Simulation summary

Interstitial Ti in diamond cubic Si in Fd-3m (charge +1, spin 3/2, about Td symmetry, nucleus: Si with 4 Si at 2.36 Å, 6.1 Å from the atom with the most spin, mean of 24 alike) was studied in DD-PBE0 on HSE06 geometries (remark: the isotropic part lacks core polarization), where its ²⁹Si a_iso equals -1.80 MHz and its ²⁹Si anisotropic hyperfine parameter b (with A∥ = a + 2b) equals -0.22 MHz.